First-principles data

r2SCAN+rVV10 gives the etch step *RuO2F + *F → RuO2F2(g) (the Ru is an adatom, and takes F from the terrace) on Ru(0001) with 4.0 F per nm² on its terrace (1.01 nm² cell) (remark: a structure isn't fully relaxed) a net Bader charge on the reacting F atom at the saddle point of -0.67 e.
r2SCAN+rVV10 gives the etch step *NbF3 + *F → NbF4(g) (the Nb is an adatom, and takes F from the terrace) on Nb(110) at a terrace loading of 0.8 F/nm² (cell area 1.23 nm²) a net Bader charge on the reacting F atom at the saddle point of -0.80 e.